Simulation summary

formula & space group & method & remark & result \\
\hline
tetragonal Fe2DyB2 & I4/mmm & DFT-r2SCAN & 4f moments left out & d(log moment)/d(log volume) 0.07; bulk modulus B 133 GPa \\
hexagonal Sn2PdSc6 & P-62m & DFT-r2SCAN & - & g(EF) 0.68 per eV per atom \\
tetragonal Co5V4Sb5 & I-4 & r2SCAN+SOC & - & spin splitting ΔEVB 0.00 meV; spin-splitting parameter α of the valence band 0.07 eV Å; spin-splitting energy ΔE (CB) 0.00 meV \\
monoclinic BaAsH & P21/m & r2SCAN+rVV10 & - & energy above hull (E_hull) 0.0 meV per atom; energy of cohesion 3.45 eV atom⁻¹; crystallographic density Dx 4.55 g/cm^3 \\
orthorhombic Ga4MgY & Immm & DFT-r2SCAN & - & average QTAIM atomic volume of Y 16.6 Å3; average QTAIM atomic volume of Mg 6.8 Å3; average QTAIM atomic volume of Ga 22.8 Å3 \\
hexagonal In3PtLa2 & P63/mmc & DFT-r2SCAN & - & electric field gradient (EFG) Vzz at lanthanum nuclei 16.1 ×10²¹ V/m²; η of the EFG at La 0.00; size of the La NMR quadrupolar coupling CQ 80.0 MHz; highest La NQR frequency 17.1 MHz; electric field gradient (EFG) Vzz at indium nuclei 9.62 ×10²¹ V/m²; η of the EFG at In 0.81 \\
tetragonal Ni8Co & I4/mmm & DFT-r2SCAN & - & d(log moment)/d(log volume) 0.62; bulk modulus B 212 GPa \\
monoclinic ZnCu3Ni6 & Cm & DFT-r2SCAN & - & occupation n_3d per Ni atom 8.9; mean energy of the filled nickel 3d states measured from the Fermi level -1.92 eV; occupation n_3d per Cu atom 9.8; mean energy of the filled copper 3d states measured from the Fermi level -3.00 eV; occupation n_3d per Zn atom 10; mean energy of the filled zinc 3d states measured from the Fermi level -7.57 eV \\
ZnCrSF5 & P1 & r2SCAN+U & - & energy above hull (E_hull) 175 meV per atom; crystallographic density Dx 3.15 g/cm^3 \\
C8H10CdClN5O2S2 & P21 & r2SCAN+rVV10 & - & occupation n_3p per Cl atom 5.7; occupied Cl 3p band center relative to the valence band maximum -2.43 eV \\
Na2Co(PO4)F & P63/m & r2SCAN+U & - & splitting between the top valence band and the next same-spin band 0.00 eV \\
rhombohedral NpSrBr6 & R-3 & r2SCAN+rVV10 shifted to the HSE06 gap & - & photon energy at which the direct absorption coefficient reaches 1 μm⁻¹ 3.09 eV; calculated absorption onset energy minus bandgap 0.16 eV; photon energy at which the direct absorption coefficient reaches 10 μm⁻¹ 3.64 eV; coefficient of direct absorption for 589 nm light 0.00 per μm; η_max of an ideal 0.5 μm thick solar cell (direct transitions only) 2.5 % \\
CoPdRhS4 & Imma & DFT-r2SCAN & - & ε′(633 nm) 7.4; imaginary part of the dielectric constant at a wavelength of 633 nm 15 \\
cubic W2VNb & F-43m & DFT-r2SCAN & - & free-carrier plasma frequency 7.49 eV; √⟨v_F²⟩ 6.25 ×10⁵ m/s; ρ·λ 6.35 ×10⁻¹⁶ Ω m² \\
orthorhombic Zr5C4O & Immm & DFT-r2SCAN & - & electric field gradient (EFG) Vzz at oxygen nuclei 0.55 ×10²¹ V/m²; η of the EFG at O 0.65; size of the O NMR quadrupolar coupling CQ 0.339 MHz; highest O NQR frequency 0.095 MHz \\
orthorhombic AuSrBaSi3 & Fmmm & DFT-r2SCAN & - & R at λ = 450 nm 41 %; R at λ = 550 nm 42 %; R at λ = 633 nm 39 %; R at λ = 650 nm 39 % \\
trigonal Au2Ag3Sc4 & P-3m1 & DFT-r2SCAN & - & stiffness matrix element C11 156 GPa; stiffness matrix element C12 94.0 GPa; stiffness matrix element C13 57.4 GPa; stiffness matrix element C33 126 GPa; stiffness matrix element C44 8.6 GPa; stiffness matrix element C14 -2.0 GPa \\
HfNb(PO4)3 & R3c & DFT-r2SCAN & - & shear modulus 41.7 GPa; Young modulus 109 GPa; Poisson's ratio ν 0.31; crystallographic density Dx 3.69 g/cm^3; bulk modulus B 76.3 GPa; universal anisotropic index 2.7 \\
hexagonal Al3Ni2U & P6/mmm & DFT-r2SCAN & - & unscreened free-electron (Drude) plasma energy 3.00 eV; smallest eigenvalue of the unscreened plasma frequency tensor 2.07 eV; lowest plasmon energy 16.36 eV; solar absorptivity of the opaque material 43 %; fraction of daylight transmitted by a 10-nm-thick film 27 %; energy width ΔE of the hyperbolic window 0.00 eV \\
tetragonal Zn3MnSr2Ge4 & P-4m2 & DFT-r2SCAN & - & Sr 4d PDOS at EF (states/eV/Sr atom) 0.11; Mn 3d PDOS at EF (states/eV/Mn atom) 0.11; Zn 3d PDOS at EF (states/eV/Zn atom) 0.008; Ge 4s PDOS at EF (states/eV/Ge atom) 0.033; Ge 4p PDOS at EF (states/eV/Ge atom) 0.22 \\
hexagonal Zn5Co & P-62m & DFT-r2SCAN & - & Co–Zn nearest-neighbor distance 2.59 angstrom; Zn–Zn nearest-neighbor distance 2.62 angstrom \\
Cu2ZnSiSe2S2 & C2 & DFT-r2SCAN & - & stiffness matrix element C44 46.9 GPa; stiffness matrix element C55 31.9 GPa; stiffness matrix element C66 48.0 GPa; stiffness matrix element C15 -13.2 GPa; stiffness matrix element C25 0.3 GPa; stiffness matrix element C35 11.0 GPa \\
trigonal Al2Cu3Pd4 & P-3m1 & DFT-r2SCAN & metallic, and in good metals electrons carry most of the heat & ratio of bulk modulus to shear modulus 2.87; longitudinal sound velocity 5.22 km s⁻¹; vt 2.55 km s⁻¹; vm 2.86 km s⁻¹; ΘD 359 K; lower limit of lattice thermal conductivity 1.0 W/m·K \\
SnHPO3 & Cc & r2SCAN+rVV10 & - & ⟨q_Bader⟩(Sn) 1.51 e; ⟨q_Bader⟩(H) -0.59 e; ⟨q_Bader⟩(P) 3.67 e; ⟨q_Bader⟩(O) -1.53 e \\